At the r2SCAN level, Eu2IrH5 in I4mm shows an E_f of -0.68 eV per atom. At the r2SCAN+rVV10 level, GaLa3Se2 in #71 shows an E_f of -1.74 eV per atom.